First-principles data

evGW0@r2SCAN run on SnCdAg2STe3 in P1 finished: calculated band gap = 0.7 eV
r²SCAN run on Ga2AlAs2Sb in P3m1 finished: formation energy = -0.4 eV/atom
GGA-PBEsol run on CdSn4Se5 in I4/m, -0.75% biaxial strain in the (001) plane finished: strain normal to the (001) plane = 0.190 %
r²SCAN run on Mg-Mn-Cu-Pt compound MgMnCuPt in F-43m (remark: not the ground state) finished: density of states within about 0.2 eV of the Fermi level = 0.406 states/eV per atom, mean Fermi velocity = 7.990 10⁵ m/s, spin polarisation near the Fermi level = -24.62 %, shear modulus (Hill average) = 36.33 GPa, Young's modulus (Hill average) = 98.95 GPa, elastic constant C11 = 131.2 GPa
GGA-PBEsol run on Co3PdSiGe3 in Cm, -0.8% biaxial strain in the (100) plane finished: volume = 13 Å³/atom
r²SCAN run on hafnium cobalt silicide (HfCoSi) in Pnma, +1.2% biaxial strain in the (001) plane finished: density of states within about 0.4 eV of the Fermi level = 0.645 states/eV per atom, energy relative to the unstrained cell = 3.932 meV/atom, mean in-plane stress, positive in tension = 3.706 GPa
HSE06 run on calcium gold gallium selenide (Ca2AuGaSe4) in I-42m finished: calculated smallest direct gap = 1.914 eV
r2SCAN+rVV10 run on RhCo2Cu2Al in Imm2 (remark: doubtful: it includes the strain energy of another functional's geometry) finished: formation energy = 0.0 eV/atom